First-principles data

Calculations on Nb2GaC [R3m] with HSE06 yield a calculated band gap of 0.0 eV. Calculations on AgAuZnSiS4 [I-4] (+1% (001) biaxial strain) with r²SCAN yield a calculated minimum direct band gap of 1.258 eV.